Simulation summary

SiH3(NMe2) adsorbed on α-quartz SiO2(0001) with 9.7 geminal silanols per nm², 0.70 intact molecules per nm² by r2SCAN+rVV10 (remark: this method missed its lab check) => adsorption energy (negative if bound) -0.58 eV
BuOH adsorbed on Co(0001), with a full layer of H in fcc hollows, coverage 1.19 per nm², intact by r2SCAN+rVV10 (remark: not checked against measurements) => adsorption energy (negative if bound) -0.51 eV
In(NMe2)3 adsorbed on bare Cu(111), 0.67 intact molecules per nm² by rev-vdW-DF2 (remark: the same calculation in r2SCAN+rVV10 missed its lab check; counts from the monomer, though the vapour can be largely dimers) => adsorption energy (negative if bound) -2.60 eV
HfCl4 adsorbed on H-terminated Ge(111), with one H on each top Ge atom, 0.80 intact molecules per nm² by rev-vdW-DF2//r2SCAN+rVV10 (remark: not checked against measurements) => adsorption energy (negative if bound) -0.37 eV